Computed values

- HfO2 with the monoclinic P21/c structure, Y acceptors on 12.5% of the cation sublattice, O-site vacancies (3.12%) providing charge compensation, coherent with the (001) plane of the polar phase at +2% biaxial strain, in its own most stable orientation, one SQS supercell (Hf28Y4O62): r2SCAN+rVV10 CN_eff(Y) 6.5, average bond length of Y 2.270 angstrom, CN_eff(Hf) 6.5, average bond length of Hf 2.120 angstrom, CN_eff(O) 3.4, average bond length of O 2.133 angstrom